Computed values

CrSrF6 (R-3m, No. 166), (11-20) slab, 3.6 Å thin film; PBEsol+SOC; largest spin moment on one atom 1.891 μB; largest orbital moment on one atom, in size 0.128 μB